Calculated properties

Task: estimate the rev-vdW-DF2 result for the reaction SiH2I2* → SiH2I* + I* on Si-terminated CoSi2(111) precovered with 0.7 iPr-dad per nm² (1.49 nm² cell, iPr-dad: 1,4-diisopropyl-1,4-diazabutadiene) (remark: DFT didn't follow the whole path).
Answer: Si-I distance in the transition state (breaking bond) 2.64 Å, magnitude of the transition state's imaginary frequency (rigid slab) 90 cm-1, net Bader charge on the adsorbate in the transition state -0.23 e and zero-point correction to the forward barrier -0.04 eV